Computed values

Calculations on the (001) surface of Zr4TiC5 (I4/mmm) (11.5 Å film) with PBEsol+DMFT yield a largest lasting moment of a d shell in the paramagnet of 0.000 μB, a largest instantaneous moment of a d shell of 1.481 μB and a mass enhancement of the quasiparticles of 1.013.